Simulation summary

crystal; space group; case; functional; remark; result
Zr₂AuAg; I4/mmm, tetragonal; (100) face, 8.5 Å film; r2SCAN meta-GGA; -; "nearest-neighbor distance averaged over all atoms 2.911 Å; slab thickness between the outermost nuclei 6.467 Å; min. internuclear distance 2.898 Å"
VWGe₄; C2/m, monoclinic; (110) face, 6.1 Å film; r2SCAN meta-GGA; -; "nearest-neighbor distance averaged over all atoms 2.566 Å; slab thickness between the outermost nuclei 5.142 Å; min. internuclear distance 2.523 Å"
MgSc₃Ni₂; P4/mmm, tetragonal; (101) face, 9.1 Å film; r2SCAN meta-GGA; -; "nearest-neighbor distance averaged over all atoms 2.690 Å; slab thickness between the outermost nuclei 7.659 Å; min. internuclear distance 2.470 Å"
Ti3V; Cmcm; (110) surface, 10.8 Å film; r2SCAN meta-GGA; -; "nearest-neighbor distance averaged over all atoms 2.660 Å; slab thickness between the outermost nuclei 9.503 Å; min. internuclear distance 2.611 Å"
TiCoAl; P-62m, hexagonal; (10-10) face, 13.9 Å film; r2SCAN meta-GGA; -; "nearest-neighbor distance averaged over all atoms 2.436 Å; slab thickness between the outermost nuclei 12.40 Å; min. internuclear distance 2.352 Å"
FeMoO₄Cl; P4/nmm, tetragonal; isolated sheet, 2 layers; r2SCAN+rVV10; not the ground state; "nearest-neighbor distance averaged over all atoms 1.850 Å; distance between the outermost atomic planes 12.76 Å; mean interlayer distance 5.386 Å"
TiTaSb; I4/mmm; (100) surface, 8.0 Å film; r2SCAN meta-GGA; -; "nearest-neighbor distance averaged over all atoms 2.779 Å; slab thickness between the outermost nuclei 6.647 Å; min. internuclear distance 2.710 Å"
KCd₂F₅; Immm, orthorhombic; (100) face, 5.2 Å film; HSE06 hybrid DFT; -; "nearest-neighbor distance averaged over all atoms 2.226 Å; slab thickness between the outermost nuclei 4.920 Å; min. internuclear distance 2.102 Å"
TiCo₂Al; Imm2, orthorhombic; (100) face, 6.2 Å film; DFT (PBEsol); -; "nearest-neighbor distance averaged over all atoms 2.376 Å; slab thickness between the outermost nuclei 4.898 Å; min. internuclear distance 2.344 Å"
ZrPtSSe₃; Pm, monoclinic; isolated sheet, 1 layer; HSE06+D3; -; "nearest-neighbor distance averaged over all atoms 2.488 Å; distance between the outermost atomic planes 3.236 Å; unit-cell parameter a 3.679 Å; b-axis lattice constant 6.098 Å"
UGeTe; I4/mmm, tetragonal; (100) face, 6.1 Å film; DFT (PBEsol); -; "nearest-neighbor distance averaged over all atoms 2.878 Å; slab thickness between the outermost nuclei 4.489 Å; min. internuclear distance 2.543 Å"
Ga2Al3N5; I4/mmm; (110) surface, 8.2 Å film; HSE06 hybrid DFT; -; "nearest-neighbor distance averaged over all atoms 2.019 Å; slab thickness between the outermost nuclei 6.337 Å; min. internuclear distance 1.976 Å"
Sr₅Si₄; -; (010) slab, about 7 Å thick, with Ba for the outermost Sr; DFT (PBEsol); -; "nearest-neighbor distance averaged over all atoms 2.844 Å; distance between the outermost atomic planes 5.388 Å; distance from a substituted site to the nearest host atom in the film 3.307 Å"
Cd₂SeTe; Pmc2₁, orthorhombic; (010) face, 7.7 Å film; HSE06 hybrid DFT; -; "nearest-neighbor distance averaged over all atoms 2.690 Å; slab thickness between the outermost nuclei 5.725 Å; min. internuclear distance 2.654 Å"
Ti₂NiAu; P4mm, tetragonal; (110) face, 11.1 Å film; r2SCAN meta-GGA; -; "nearest-neighbor distance averaged over all atoms 2.534 Å; slab thickness between the outermost nuclei 9.107 Å; min. internuclear distance 2.321 Å"
ScMoO2; R-3m; (10-10) surface, 3.5 Å film; DFT (PBEsol); -; "nearest-neighbor distance averaged over all atoms 1.926 Å; slab thickness between the outermost nuclei 2.933 Å; min. internuclear distance 1.822 Å"
La₆PSb₅; C2/m, monoclinic; (010) face, 13.5 Å film; r2SCAN meta-GGA; -; "nearest-neighbor distance averaged over all atoms 3.129 Å; slab thickness between the outermost nuclei 11.57 Å; min. internuclear distance 2.926 Å"
TaNiSi; R-3m, rhombohedral; (10-11) face, 6.6 Å film; r2SCAN meta-GGA; -; "nearest-neighbor distance averaged over all atoms 2.368 Å; slab thickness between the outermost nuclei 5.492 Å; min. internuclear distance 2.309 Å"
Fe₄PdPt₄; I4/mmm, tetragonal; -; r2SCAN meta-GGA; doubtful: the cell's symmetry or starting geometry may have kept it from a lower structure; "nearest-neighbor distance averaged over all atoms 2.645 Å; unit-cell parameter a 8.008 Å; unit cell dimension c 3.975 Å"
MgLaIrGe₂; -; (100) slab, about 12 Å thick, with Sc for the outermost La; DFT (PBEsol); -; "nearest-neighbor distance averaged over all atoms 2.600 Å; distance between the outermost atomic planes 10.97 Å; distance from a substituted site to the nearest host atom in the film 2.860 Å"
LaPdAuSn2; P21/m; (010) surface, 9.2 Å film; r2SCAN meta-GGA; -; "nearest-neighbor distance averaged over all atoms 2.798 Å; slab thickness between the outermost nuclei 7.673 Å; min. internuclear distance 2.592 Å"
YSc₂Sb₃; -; (100) slab, about 8 Å thick ({110} on the underlying cubic axes), with Lu for the outermost Y; DFT (PBEsol); -; "nearest-neighbor distance averaged over all atoms 2.890 Å; distance between the outermost atomic planes 6.815 Å; distance from a substituted site to the nearest host atom in the film 2.864 Å"
Y₂NiIn; -; (110) slab, about 7 Å thick (on the ordered crystal's own axes), with Al for the outermost In; DFT (PBEsol); -; "nearest-neighbor distance averaged over all atoms 2.893 Å; distance between the outermost atomic planes 4.824 Å; distance from a substituted site to the nearest host atom in the film 3.105 Å"
SrCaNb₂O₆; I-42m, tetragonal; (100) face, 8.4 Å film; r2SCAN meta-GGA; -; "nearest-neighbor distance averaged over all atoms 2.066 Å; slab thickness between the outermost nuclei 7.416 Å; min. internuclear distance 1.878 Å"